Simulation summary

BiSbSe4 (space group C2/m) | r²SCAN+rVV10 | volume: 30 Å³/atom
YFe3 (space group R-3m), (01-12) surface | r²SCAN | electron work function: 3.4 eV